{"compound": "CuMnP", "space_group": "P4/nmm", "method": "r2SCAN", "density of states within about 0.2 eV of the Fermi level [states/eV per atom]": 0.173, "largest spin moment on one atom [μB]": 3.481}
{"compound": "AuCuSn₂", "space_group": "P3̄m1", "system": "uniaxial [0001] strain of +1.5%", "method": "LDA (VWN)", "density of states within about 0.2 eV of the Fermi level [states/eV per atom]": 0.329, "mean Fermi velocity [10⁵ m/s]": 11.15}
{"compound": "ScTaS₂", "space_group": "P3̄m1", "method": "optB86b-vdW", "density of states within about 0.2 eV of the Fermi level [states/eV per atom]": 0.311, "mean Fermi velocity [10⁵ m/s]": 3.181}
{"compound": "Ba₂TiTaO₆", "space_group": "P4/mmm", "method": "r2SCAN", "density of states within about 0.2 eV of the Fermi level [states/eV per atom]": 0.240}
{"compound": "WMoGeSi3", "space_group": "Amm2", "system": "-2.25% uniaxial strain along [010]", "method": "PBE", "remark": "doubtful", "density of states within about 0.2 eV of the Fermi level [states/eV per atom]": 0.120}
{"compound": "indium(II) sulfide (InS)", "space_group": "P6₃/mmc", "system": "wurtzite starting geometry", "method": "PBE+D3(BJ)", "density of states within about 0.2 eV of the Fermi level [states/eV per atom]": 0.486, "mean Fermi velocity [10⁵ m/s]": 5.690, "energy relative to the P63/mmc structure [meV/atom]": 188.7}
{"compound": "TiGaO₃", "space_group": "R3c", "method": "PBEsol", "density of states within about 0.2 eV of the Fermi level [states/eV per atom]": 0.564, "spin polarisation near the Fermi level [%]": 96.69, "largest spin moment on one atom [μB]": 0.843}
{"compound": "TaSi4C5", "space_group": "P3m1", "method": "r2SCAN", "density of states within about 0.2 eV of the Fermi level [states/eV per atom]": 0.245}
{"compound": "titanium trialuminide (TiAl₃)", "space_group": "Pmm2", "measured": "TiAl3 (I4/mmm): Young's modulus 217 GPa, Poisson's ratio 0.18; TiAl3 (tI8, I4/mmm): shear modulus 93 GPa (polycrystal, average of single-crystal constants)", "method": "r2SCAN", "density of states within about 0.2 eV of the Fermi level [states/eV per atom]": 0.608, "shear modulus (Hill average) [GPa]": 69.29, "Young's modulus (Hill average) [GPa]": 171.4, "energy relative to the I4/mmm structure [meV/atom]": 173.8, "Poisson's ratio (Hill average)": 0.237, "longitudinal speed of sound in a polycrystal [km/s]": 7.745}
{"compound": "Mo2Co", "space_group": "Fm-3m", "method": "MS2", "remark": "not the ground state", "density of states within about 0.2 eV of the Fermi level [states/eV per atom]": 0.952, "mean Fermi velocity [10⁵ m/s]": 4.385, "spin polarisation near the Fermi level [%]": -18.81}
{"compound": "hcp iridium", "system": "ε_biax = +3% in the (112̄0) plane, all other strains zero", "method": "WC", "density of states within about 0.2 eV of the Fermi level [states/eV per atom]": 1.342}
{"compound": "NiMo2", "space_group": "Fm-3m", "method": "PBEsol", "density of states within about 0.2 eV of the Fermi level [states/eV per atom]": 1.269, "mean Fermi velocity [10⁵ m/s]": 3.647}
{"compound": "hexagonal close-packed elemental ruthenium", "method": "WC", "density of states within about 0.2 eV of the Fermi level [states/eV per atom]": 0.782, "mean Fermi velocity [10⁵ m/s]": 6.913}
{"compound": "FeB-type YNi", "space_group": "Pnma", "system": "at 5 gigapascals", "method": "WC", "density of states within about 0.2 eV of the Fermi level [states/eV per atom]": 0.709}
{"compound": "CoRuNi2Ge4", "space_group": "Pm", "system": "-1.2% uniaxial strain along [010]", "method": "PBEsol", "density of states within about 0.2 eV of the Fermi level [states/eV per atom]": 0.423, "energy relative to the unstrained cell [meV/atom]": 0.598, "uniaxial stress, positive in tension [GPa]": -1.109}
{"compound": "NiCuSe₂S₂", "space_group": "P2/m", "system": "+4.5% [010]/[100] shear strain", "method": "PBE", "density of states within about 0.2 eV of the Fermi level [states/eV per atom]": 0.594, "energy relative to the unstrained cell [meV/atom]": 1.320, "shear stress [GPa]": 0.485}
{"compound": "HfRhGe", "space_group": "P6̄2m", "system": "ε_biax = +2% in the (0001) plane, all other strains zero", "method": "PBEsol", "density of states within about 0.2 eV of the Fermi level [states/eV per atom]": 0.724, "mean in-plane stress, positive in tension [GPa]": 7.514}
{"compound": "CoAl₂", "space_group": "P3̄m1", "system": "at 2 gigapascals", "method": "PBEsol", "density of states within about 0.2 eV of the Fermi level [states/eV per atom]": 0.612, "spin polarisation near the Fermi level [%]": -2.20, "largest spin moment on one atom [μB]": 0.402}
{"compound": "In2BAs3", "space_group": "P3m1", "system": "+1% uniaxial strain along [0001]", "method": "r2SCAN", "density of states within about 0.2 eV of the Fermi level [states/eV per atom]": 0.049}
{"compound": "TaNbW4", "space_group": "F-43m", "method": "r2SCAN", "density of states within about 0.2 eV of the Fermi level [states/eV per atom]": 0.883}
{"compound": "VSiC2", "space_group": "P63mc", "system": "-2.25% uniaxial strain along [1-100], other dimensions held", "method": "r2SCAN", "density of states within about 0.2 eV of the Fermi level [states/eV per atom]": 0.460, "energy relative to the unstrained cell [meV/atom]": 7.400, "uniaxial stress, positive in tension [GPa]": -9.679}
{"compound": "TaWRh₃Cu", "space_group": "R3m", "system": "fixed TaWCo₃Cu cell", "method": "PBEsol", "density of states within about 0.2 eV of the Fermi level [states/eV per atom]": 0.856}
{"compound": "manganese monoselenide (MnSe)", "space_group": "P6₃/mmc", "method": "PBEsol", "remark": "not the ground state; doubtful", "density of states within about 0.2 eV of the Fermi level [states/eV per atom]": 0.799, "mean Fermi velocity [10⁵ m/s]": 3.912}
{"compound": "Hf₂GeSi₃", "space_group": "C2", "method": "PBEsol", "density of states within about 0.2 eV of the Fermi level [states/eV per atom]": 0.306}
{"compound": "NiAl₂", "space_group": "I4/mmm", "system": "+6.75% [001]/[100] shear strain", "method": "PBEsol", "density of states within about 0.2 eV of the Fermi level [states/eV per atom]": 0.286, "mean Fermi velocity [10⁵ m/s]": 7.447, "energy relative to the unstrained cell [meV/atom]": 21.30, "shear stress [GPa]": 7.714}
{"compound": "TaRu2", "space_group": "Fd-3m", "method": "WC", "density of states within about 0.2 eV of the Fermi level [states/eV per atom]": 1.224}
{"compound": "AgCu₂Au", "space_group": "P3m1", "system": "ε_biax = +2.4% in the (101̄0) plane, all other strains zero", "method": "r2SCAN", "density of states within about 0.2 eV of the Fermi level [states/eV per atom]": 0.279, "mean Fermi velocity [10⁵ m/s]": 11.73}
{"compound": "La2PN", "space_group": "P4/mmm", "system": "on the lattice of Y2PN", "method": "WC", "density of states within about 0.2 eV of the Fermi level [states/eV per atom]": 0.233, "mean Fermi velocity [10⁵ m/s]": 3.225}
{"compound": "NbCoCu", "space_group": "Imma", "system": "biaxial ε∥ = +1.6%, (001) plane", "method": "LDA", "density of states within about 0.2 eV of the Fermi level [states/eV per atom]": 1.345, "largest spin moment on one atom [μB]": 0.000}
{"compound": "TiFe₃O₆", "space_group": "R3", "system": "biaxial ε∥ = -1%, (0001) plane", "method": "PBE", "density of states within about 0.2 eV of the Fermi level [states/eV per atom]": 0.592, "spin polarisation near the Fermi level [%]": -62.83, "largest spin moment on one atom [μB]": 3.571, "energy relative to the unstrained cell [meV/atom]": 2.365, "mean in-plane stress, positive in tension [GPa]": -3.145}
{"compound": "TiNbAlC", "space_group": "P3̄m1", "system": "+2.4% strain along the [11̄00] axis, no transverse cell relaxation", "method": "LDA", "remark": "doubtful: the k-mesh, or the interpolation on it, may be too coarse", "density of states within about 0.2 eV of the Fermi level [states/eV per atom]": 0.310}
{"compound": "germanium(IV) selenide (GeSe₂)", "space_group": "P3̄m1", "method": "LDA", "density of states within about 0.2 eV of the Fermi level [states/eV per atom]": 0.340, "mean Fermi velocity [10⁵ m/s]": 3.390}